1. AgMg2Sc2(1 0 1) (space group #139), a half-occupied layer of Ag termination above Mg: r2SCAN workfunction 3.62 eV